First-principles data

According to r²SCAN+U, rhombohedral CrScK$_2$O$_4$ [R$\bar{3}$m, rhombohedral] (remark: the magnetic order is undecided) has a net magnetic moment μ of 0.38 μB per atom.
According to DFT (r2SCAN), hexagonal FeBa$_3$N$_3$ [P6$_3$/m, hexagonal] has a cell volume per atom of 22.5 Å³/atom.
At the DFT (r2SCAN) level, tetragonal BeSrH$_4$ [I4$_1$/amd, tetragonal] shows a cell volume per atom of 10.6 Å³/atom.
At the DFT (r2SCAN) level, tetragonal CaNaN [P4$_2$/mmc, tetragonal] shows a calculated density of 2.30 g/cm^3 and an atomisation energy per atom of 2.90 eV atom⁻¹.
At the vdW-DF-cx level, cubic MgCl$_2$ [Fm$\bar{3}$m, cubic] shows a calculated density of 2.51 g/cm^3 and an energy relative to competing phases of 300 meV/atom. Measurements on MgCl2 (R-3m) find a density of 2.325 g/cm³ (298 K).
According to DFT (r2SCAN), cubic NiSr$_2$LiH$_6$ [Fm$\bar{3}$m, cubic] has a net magnetic moment μ of 0.00 μB per atom.
According to DFT (r2SCAN), cubic SnPd$_2$Er [Fm$\bar{3}$m, cubic] has an exothermicity of the O$_2$ uptake reaction of 10.41 eV per molecule and an O$_2$ uptake by weight in the first reaction step of 4.3 %.
According to hybrid DFT (HSE06), CH3NH3SnI3 [R3m] has a calculated bandgap of 1.13 eV.